Simulation summary

Ni8Pt2Co in C2/m, -0.5% (010) biaxial strain / GGA-PBEsol / longest center-to-vertex distance in the Co coordination polyhedron 2.503 angstrom / (010) out-of-plane strain 0.607 %
Np (neptunium) in P4/nmm / r²SCAN / density of states N(E) averaged over approximately EF ± 0.2 eV 1.836 states/eV per atom